crystal  system  method  remark  result
a-HfO2/a-InGaZn4O7 stack  O atom (bonded to 1 H at 0.98 Å, 1 Zn at 1.95 Å and 1 Hf at 2.15 Å; bonded to the added H; 0.2 Å into the amorphous HfO2 from the interface) at an O vacancy with added H (charge +3; 1.0 Å into the amorphous HfO2 from the interface) in a stack  PBEsol ΔSCF on HSE06 geometries  atoms' shifts narrowly missed their lab check; one small model of the interface; includes a wider rearrangement of the stack; atoms move off their sites; the passivant doesn't stay bonded at the defect  O 1s chemical shift from the average binding energy in the bulk-like region of the amorphous HfO2 in the absence of the defect 1.94 eV; initial-state O 1s CLS vs. the mean line of the defect-free a-HfO2 interior 1.45 eV; O 1s final-state shift, referenced to the mean peak position in the interior of the pristine amorphous HfO2 0.49 eV
underdense amorphous InGaZnO4 of density 5.24 g/cm³  In atom (with a share of the trapped electrons; neighbours O at 2.07, 2.18, 2.20, 2.37 and 2.37 Å; nearest metal In at 2.83 Å; 2.79 Å from the defect) at interstitial H (charge -1; as a hydroxyl; nearest metals Zn at 2.5 Å, Zn at 2.6 Å, In at 2.8 Å, Ga at 2.9 Å and Zn at 3.1 Å)  r2SCAN  not checked against measurements; a learned potential made the glass; the structure isn't a minimum in HSE06; metals trap two of the electrons, and in HSE06 such forms are almost never as stable as charge +1; without the cell's charged background, about 0.2 eV higher per unit of positive charge; with the core hole its sign may differ  In 1s XPS binding energy shift (initial-state approximation) referenced to the mean of all In sites in the defect-free film -0.02 eV; initial-state In 1s core-level shift (CLS) from the same atom's binding energy in the pristine structure 0.40 eV